Simulation summary

crystal	symmetry	functional	near-Fermi-level density of states (DOS, window half-width ≈ 0.4 eV) [states/eV per atom]
Sn3NbS5Se3	Cm, No. 8	LDA	0.324